[DFT (r2SCAN)] Mg6Sb2N [Fm-3m]: DOS(EF) = 0.50 per eV per atom
[DFT (r2SCAN)] lithium nitridotungstate [P42/nmc]: shear modulus = 73.3 GPa, Young's modulus (Y) = 173 GPa, Poisson ratio (ν) = 0.18, density = 4.33 g/cc, bulk modulus (K) = 89.2 GPa, A^U = 0.04
[DFT (r2SCAN)] GdAg2Si2 [I4/mmm]: resistivity–mean free path product along the worst axis = 23.8 ×10⁻¹⁶ Ω m²
[r2SCAN+rVV10] Cs4O2F3 [C2/c]: electron density-of-states effective mass = 10 mₑ, effective density of states in the conduction band at room temperature = 8.2e+20 cm^-3, spacing of the two lowest conduction bands in the spin channel of the CBM = 0.00 eV, ΔE from CBM to opposite-spin CBM = 2.72 eV, mh = 23 mₑ, hole DOS effective mass = 12 mₑ
[DFT (r2SCAN)] Mg2BaP2 [I4/mmm]: CBM effective mass = 0.36 mₑ
[r2SCAN shifted to the HSE06 gap] YbRa2SbO6 [Fm-3m]: static refractive index n(0) = 1.85, electronic part of the relative permittivity (εel) = 3.44, index of refraction n for 589 nm light = 1.87, Abbe no. = 64, direct absorption edge (α = 1 μm⁻¹) = 4.56 eV, calculated excess of the optical onset over the energy gap = 0.04 eV
[DFT (r2SCAN)] barium digermanide [P-3m1]: barium electric field gradient (Vzz) = 0.69 ×10²¹ V/m², EFG asymmetry (Ba) = 0.00, absolute value of the nuclear quadrupole coupling constant of barium = 3.92 MHz, highest Ba NQR frequency = 1.96 MHz, germanium electric field gradient (Vzz) = -7.24 ×10²¹ V/m², EFG asymmetry (Ge) = 0.00
[r2SCAN+rVV10 shifted to the HSE06 gap] SiOF2 [Pnna]: static refractive index n(0) = 1.34, electronic part of the relative permittivity (εel) = 1.80, index of refraction n for 589 nm light = 1.35, birefringence Δn at long wavelengths = 0.010, refractive-index anisotropy at 589 nm = 0.010, Abbe no. = 110